Simulation summary

Task: estimate the ωB97M-V//ωB97X-D3(BJ) result for gaseous TiI⁻ (triplet, anion of: titanium monoiodide) (remark: the singlet is spin-contaminated, so the true gap is probably about twice this).
Answer: electronic energy difference (singlet minus triplet) 0.45 eV

Task: estimate the CCSD(T)//ωB97X-D3(BJ) result for the gas-phase dissociative ionization e⁻ + ScMe2 → ScMe⁺ + CH3 + 2 e⁻ (remark: not checked against measurements).
Answer: thermodynamic threshold (T = 0 K) 8.95 eV